{"formula": "In6Se3S2", "sg": "C2/m", "case": "neutral Se vacancy (6-fold site), 33-atom cell", "xc": "DFT (r2SCAN)", "density of states within about 0.4 eV of the Fermi level [states/eV per atom]": 0.306}
{"formula": "MgLaPd₂Ga", "sg": "I-4m2", "case": "Pb substitutional on Ga, 1/5 substitution", "xc": "hybrid DFT (HSE06)", "density of states within about 0.4 eV of the Fermi level [states/eV per atom]": 0.485}
{"formula": "AlB2-type scandium diboride", "case": "Sr substitutional on Sc, 25% Sr doping", "xc": "hybrid DFT (HSE06)", "density of states within about 0.4 eV of the Fermi level [states/eV per atom]": 0.224}
{"formula": "Y₂Co₂Zn", "sg": "P4/mbm", "case": "Cd substitutional on Zn, 1/6 substitution", "xc": "DFT (r2SCAN)", "remark": "doubtful: the cells may be in different spin or electronic states, so their differences needn't come from the stated change", "density of states within about 0.4 eV of the Fermi level [states/eV per atom]": 0.822}
{"formula": "NbNiB", "sg": "P-62m", "xc": "DFT (r2SCAN)", "remark": "doubtful: the average over energy may be far from the value at the Fermi level itself, and can even change the other way", "density of states within about 0.4 eV of the Fermi level [states/eV per atom]": 0.538}
{"formula": "Ag₃Te₂", "sg": "P2", "case": "In substitutional on Ag (10-fold site), 1/18 substitution", "xc": "r2SCAN+rVV10", "density of states within about 0.4 eV of the Fermi level [states/eV per atom]": 0.412}
{"formula": "CaLaPtSi", "sg": "Pm", "xc": "hybrid DFT (HSE06)", "density of states within about 0.4 eV of the Fermi level [states/eV per atom]": 0.543}
{"formula": "PtPd₅GeSi₂", "sg": "Amm2", "xc": "r2SCAN+SOC", "density of states within about 0.4 eV of the Fermi level [states/eV per atom]": 0.217}
{"formula": "TiCr₂Mn", "sg": "F-43m", "case": "neutral antisite Mn on the Cr sublattice (next to 4 Cr and 4 Mn), cell size N_atoms = 32", "xc": "DFT (r2SCAN)", "density of states within about 0.4 eV of the Fermi level [states/eV per atom]": 0.703}
{"formula": "La₂Rh₃AuGa₄", "sg": "P-4m2", "case": "neutral interstitial H, cell size N_atoms = 30", "xc": "HSEsol", "density of states within about 0.4 eV of the Fermi level [states/eV per atom]": 0.552}
{"formula": "Au14ZnIn", "sg": "P4/mmm", "xc": "hybrid DFT (HSE06)", "density of states within about 0.4 eV of the Fermi level [states/eV per atom]": 0.258}
{"formula": "Zr₄AgZn", "sg": "P4/mmm", "case": "neutral antisite Zn on the Ag sublattice, cell size N_atoms = 24", "xc": "r2SCAN+D3(BJ)-ATM+SOC", "density of states within about 0.4 eV of the Fermi level [states/eV per atom]": 0.772}